Simulation summary

crystal; case; functional; B–O interatomic distance (central atom to ligand) [Å]; O-B-O bond angle [degrees]
gaseous B(OiPr)2⁺; singlet, cation of: diisopropoxoboron; ωB97X-D3(BJ); 1.258; 176